DFT results

r²SCAN on r²SCAN+rVV10 geometries gives the reaction Si-C + CH3OH → Si-OCH3 + H-C of one molecule with one Si-C bond in amorphous SiBCN with 8% H (modelled as Si28B24N54C8H10) (at one 1.81 Å bond picked as typical, with the attacked Si bonded to 2 N and 2 C, and the leaving C to 2 B and 2 Si at angles of 81°, 104° and 132° to the bond) (remark: barely checked against measurements; the glass is a bond-switching model; other bonds change too; this glass's gap and easiest reactions may be those of defects; probably about 0.2 eV too low, to judge by coupled cluster on molecules; the attacked bond doesn't fully break) a transition-state energy (relative to the free gas and the empty glass) of 2.47 eV and an activation barrier (from the molecule's lowest state beside the bond) of 2.90 eV.
RPBE//rev-vdW-DF2 predicts that the reaction HfH(NH2)(Cp)* → HfH(NH2)* + (Cp)* on Hf/N-terminated HfN(100) (remark: a much lower path may exist; DFT didn't follow the whole path) has an activation barrier from the adsorbed reactant of 1.77 eV.
PBEsol + Landauer transport gives Ni at the Σ5 twist boundary on the (001) plane of bcc Mo (Mo-site substitution, solute areal density 1.01 nm⁻²) (remark: the same calculation in r2SCAN missed its lab check on pure metals' clean boundaries; may not be converged) a specific resistance added to the clean boundary's of -0.020 fΩ m², a specific resistance of 1.05 fΩ m², a mean electron reflection probability of 57.2 % and a Landauer conductance per area of 0.5443 ×10¹⁵ S/m².
DFT (r2SCAN) predicts that an O atom (bonded to 1 In, 1 Ga and 1 Zn; 3.02 Å from the defect) at interstitial H (charge -1; as H on metal; nearest metals Zn at 1.6 Å, In at 2.0 Å, Zn at 2.7 Å, Zn at 2.8 Å and Zn at 3.1 Å) in a-InGaZnO (In:Ga:Zn = 4:2:3) (remark: such values missed their lab check; a learned potential made the glass; usually not the lowest form at this charge; includes a lasting rearrangement of the glass) has a quadrupole coupling C_Q of ¹⁷O of 5.25 MHz and a field-gradient asymmetry η of 0.85.
dielectric-dependent range-separated hybrid r²SCAN predicts that Sn_ad on free-standing ML 2H-MoTe<sub>2</sub> (remark: a charge is only barely stable; such values missed their lab check) has a transition level above valence band (+2/+1) of 0.12 eV, a transition level below conduction band (+2/+1) of 1.79 eV and a transition level relative to the vacuum level (+2/+1) of -5.28 eV.
PBEsol (partly with r²SCAN force constants) + T-matrix and Boltzmann transport gives Y at the In position (Y<sub>In</sub>) in indium nitride InN (neutral defects, 1 × 10²⁰ cm⁻³, 300 K, RTA) (remark: the same calculation in r2SCAN missed its lab check; the host's gap nearly or wholly closes in this functional) a phonon frequency (below which 50% of the heat is carried) of 2.2 THz and a phonon mean free path (below which 50% of the heat is carried) of 210 nm.
DFT (r2SCAN) predicts that MgZnO<sub>2</sub> (Pmc2₁) with 3.12% Sb on the Mg site, 6.6×10²⁰ Sb atoms/cm³ (ordered alloy, periodically repeated neutral dopants, lattice constants fixed at the undoped r2SCAN values, no SOC) (remark: not checked against measurements) has a Fermi level above the conduction band edge (undoped host with as many electrons in rigid bands) of 0.752 eV and a density of states at the Fermi level (undoped host with as many electrons in rigid bands) of 1.6e+21 per eV per cm³.
ωB97M-V/SMD//B3LYP-D4 predicts that aqueous HF/H<sub>3</sub>O⁺ cleavage of the Ge–Ge bond in GeH(OH)<sub>2</sub>–GeH<sub>3</sub>, a cluster model for germanium (associative mechanism, not the lowest pathway located, 3 additional explicit waters, preformed etchant complex at 1 mol/L) (remark: this method missed its lab check; ωB97M-V's barriers for Ge and SiGe are far above those from measured etch rates) has a Gibbs energy barrier at 25 °C (largest rise from the reactants or any minimum reached first) of 161.7 kJ/mol.
ωB97M-V/SMD//B3LYP-D4 gives the first TS of aqueous Si–N bond scission in the silicon nitride cluster model SiF<sub>3</sub>–NHSiH<sub>3</sub> by the F⁻ anion (2 further explicit waters, etchant at 1 mol/L, associative path; at this point: Si-F forms) a Si-N Wiberg bond order (bond to the leaving group) of 0.86, an intrinsic atomic orbital charge on the central Si of 2.06 e, an intrinsic atomic orbital charge on the leaving N of -1.23 e and a Si-F Wiberg bond order (forming bond) of 0.06.
DFT (r2SCAN) predicts that an O atom (bonded to 3 In; to 4 In without the defect; 2.44 Å from the defect) at interstitial H (charge -1; as a hydroxyl; nearest metals In at 2.4 Å, In at 2.5 Å, In at 2.6 Å, Zn at 2.6 Å and In at 2.9 Å) in amorphous indium-zinc oxide (2:1 In:Zn) (remark: such values missed their lab check; a learned potential made the glass; the structure isn't a minimum in HSE06; it may ionize in a larger cell; metals trap two of the electrons, and in HSE06 such forms are almost never as stable as charge +1; includes a lasting rearrangement of the glass) has a quadrupole coupling C_Q of ¹⁷O of 4.69 MHz and a field-gradient asymmetry η of 0.14.
hybrid DFT (HSE06) gives interstitial H near the interface of pseudomorphic Ge on Si(001) (7.3 Å deep in the Ge from interface 1, bonds to 2 Ge at charge +1 vs. 1 Ge at charge -1) (remark: one site in one model) a net spin moment (charge state +1) of 0.00 μB, a length of the H atom's shortest bond, to Ge (charge state +1) of 1.636 Å and an intrinsic atomic orbital (IAO) charge of the H atom (charge state +1) of -0.10 e.
r²SCAN+rVV10 gives the band of the C-H stretch of CH2 bonded to C and N (the 2nd highest in wavenumber of 3 such; one mode per cell) at the reacting site after the step O-H* + SiMe3(NC4H8) → O-SiMe2(NC4H8)* + CH4 on α-cristobalite SiO2(101) with 4.9 single silanols per nm² (1.6 nm² cell) (remark: not checked against measurements; the product may have lower forms) an infrared intensity (per cell, field normal to the surface) of 0.2 km/mol.
LAK on r²SCAN geometries predicts that an O atom (bonded to 3 Ga; 2.35 Å from the defect) at interstitial H (charge -1; as H on metal; nearest metals Ga at 1.6 Å, Ga at 2.3 Å, Ga at 2.6 Å, Ga at 3.0 Å and Ga at 3.2 Å) in amorphous gallium-zinc oxide (5:1 Ga:Zn) (remark: such values missed their lab check; a learned potential made the glass; usually not the lowest form at this charge) has a quadrupole coupling C_Q of ¹⁷O of 5.23 MHz.
rev-vdW-DF2 gives SiF<sub>3</sub>CH<sub>3</sub> on the mixed silicon/titanium-terminated Ti<sub>5</sub>Si<sub>3</sub> (0001) surface (remark: the program warned about an electronic state) a shortest bond from adsorbate Si to surface Ti of 2.66 Å, a shortest bond from adsorbate F to surface Ti of 2.04 Å, a C-H bond length within the adsorbate of 1.10 Å, a C-Si bond length within the adsorbate of 1.87 Å and a longest Si-F bond length within the adsorbate of 1.83 Å.
r²SCAN-D4/SMD//B3LYP-D4 with no outer waters predicts that the aqueous conversion of [Co(C6H4O7)(H2O)3]⁻ (octahedral, singlet, ligand bound by 1 alcohol O and 2 carboxyl O) to [Co(C6H5O7)(OH)(H2O)2]⁻ (octahedral, singlet, ligand bound by 1 alcohol O and 2 carboxyl O, protonated at carboxyl O) (balanced by liquid water; ligand, in any protonation state: citrate) (remark: not checked against measurements) has a standard Gibbs energy change at 25 °C of 1.7 kJ/mol.
HSE06 on r²SCAN geometries predicts that ZrO2 in Pca21 (polar orthorhombic structure, axes b < c < a, in tension along [010], other stresses relaxed) (remark: the same calculation in r2SCAN missed its lab check) has an ideal tensile strength (estimated at r2SCAN's peak strain) of 37.2 GPa.
HSE06 on r²SCAN+rVV10 geometries predicts that Hf<sub>0.5</sub>Zr<sub>0.5</sub>O<sub>2</sub>:Ca (Pca2₁, 6.25% cation-site substitution, 3.12% of O sites vacant for charge balance) ((001) film, -2% biaxial strain, one Hf<sub>15</sub>Zr<sub>15</sub>Ca<sub>2</sub>O<sub>62</sub> SQS) (remark: not checked against measurements) has a calculated band gap (counting any defect levels) of 5.16 eV.
r²SCAN+rVV10 on rev-vdW-DF2 geometries gives an ordered monolayer of the amine C10H6F17N (R-NH2 → RNH2*, R = 1H,1H,2H,2H-perfluorodecyl) on unmodified cobalt (0001) (1-molecule cell, 3.17 molecules/nm²) (remark: not checked against measurements) a reaction energy per molecule (from the uncoated surface and the gas, negative if favourable) of -1.90 eV and a work function of the uncoated surface of 5.11 eV.
DFT (r2SCAN) gives the Mg-H pair (Mg<sub>Ga</sub>–H<sub>i</sub>) in gallium arsenide GaAs (charge 0, Cs symmetry, local vibrational mode: the 4th highest of 5, mainly a stretch of As-Mg) (remark: the cell may be too small) a share of the mode's kinetic energy (on the defect's Mg) of 0.76, a share of the mode's kinetic energy (on an As 2.51 Å from the defect's Mg) of 0.13, a share of the mode's kinetic energy (on an As 2.47 Å from the defect's Mg, the higher in share of 2 such) of 0.05, a share of the mode's kinetic energy (on an As 2.47 Å from the defect's Mg, the lower in share of 2 such) of 0.04 and an angle of the motion from a ⟨111⟩ direction (for the defect's Mg) of 24 degrees.
hybrid DFT (HSE06) predicts that the Ca-Ta pair (Ca<sub>Hf</sub>–Ta<sub>Hf</sub>) in monoclinic HfO<sub>2</sub> in P2<sub>1</sub>/c, no. 14 (lowest-energy configuration for each charge state) (remark: the pair may not be bound; not checked against measurements) has a relaxation volume (charge -3, Fermi level at the valence band top) of 10.6 Å³ and a relaxation volume (charge -3, Fermi level at the conduction band bottom) of 10.5 Å³.
DFT (r2SCAN) gives polar orthorhombic (Pca21) HfO2 with N on 1.56% of the anion sites and H on 1.56% of the anion sites (stress-free, Hf32O62NH cell, single domain, axis 1 the long one and 3 along the polarization as counted from fluorite) (remark: not checked against measurements) a piezoelectric constant d33 of -1.1 pm/V, a piezoelectric constant d31 of -3.4 pm/V, a piezoelectric constant d32 of -1.9 pm/V, a piezoelectric constant d15 of -3.0 pm/V, a piezoelectric constant d24 of 6.3 pm/V and a piezoelectric constant d33,f of a clamped film (along c) of -2.61 pm/V.
r²SCAN with HSE06 band edges gives Mg on In's site in InAlP2 in P-4m2 (remark: may be too deep; only probably shallow; this method missed its lab check) a transition level above valence band (0/-1) of 0.07 eV and a transition level below conduction band (0/-1) of 2.19 eV.
r²SCAN with a full core hole gives an O atom (neighbours Ga at 1.86 Å (which has 4 O), Ga at 1.87 Å (4 O), Ga at 1.90 Å (5 O)) in amorphous gallium-zinc oxide (2:1 Ga:Zn) (no defects, quench #6, broadening = 1 eV, energy calibrated to expt. ZnO peak) (remark: such values missed their lab check; a learned potential made the glass) an onset of the O K-edge absorption (where the cross-section reaches 0.25 Mb) of 533.18 eV, a centroid of the O K-edge absorption (over 528 to 548 eV) of 538.74 eV, a peak energy of the O K-edge absorption (1st of 2 peaks) of 534.6 eV and a peak energy of the O K-edge absorption (2nd of 2 peaks) of 537.9 eV.
hybrid DFT (HSE06) predicts that the Zr-H pair (Zr<sub>La</sub>–H<sub>i</sub>) in hexagonal La<sub>2</sub>O<sub>3</sub> (charge +1, spin 1/2, about C1 symmetry, nucleus: La with 7 O at 2.34 to 2.84 Å, 4.78 Å from the atom with the most spin) (remark: hardly checked against measurements for such a metal; this charge is never the stable one; the isotropic part lacks core polarization) has an isotropic ¹³⁹La hyperfine coupling a of 42.5 MHz and an axial ¹³⁹La hyperfine coupling b (A∥ = a + 2b) of -0.76 MHz.